[r2SCAN] Pd3ZnSb8 [R-3]: states at Fermi level with spin-orbit coupling = 0.49 per eV per atom